Cd3GeSe5 (C2221); PET-MAD, quasi-harmonic to first order (on a structure that the potential relaxed and DFT didn't); mean linear thermal expansion at 300 K by a learned potential 7.4 10⁻⁶/K; mean Grüneisen parameter at 300 K by a learned potential 0.56; thermal expansion along a at 300 K by a learned potential 20.1 10⁻⁶/K; thermal expansion along b at 300 K by a learned potential -2.8 10⁻⁶/K; thermal expansion along c at 300 K by a learned potential 5.1 10⁻⁶/K